DFT results

1. D019 Ni<sub>3</sub>In, As<sub>Ni</sub> defect, site fraction 1/18: r2SCAN+rVV10 density of states within about 0.4 eV of the Fermi level 0.897 states/eV per atom, largest spin moment on one atom 0.000 μB
2. Sn5CGe4 (space group I-4): PET-MAD-S 1.6 (machine-learned potential) shear modulus (Hill average) 31.91 GPa, Young's modulus (Hill average) 81.70 GPa, elastic constant C11 98.11 GPa, elastic constant C12 40.02 GPa, elastic constant C13 46.80 GPa, elastic constant C33 93.61 GPa
3. Au-Cu compound Au<sub>5</sub>Cu (space group Cmmm), (100)-oriented surface, t<sub>film</sub> = 9.8 Å: r2SCAN+D3(BJ)-ATM work function 4.93 eV
4. Cs2LiCrBr6 (space group P-3m1): HSE12s largest spin moment on one atom 3.097 μB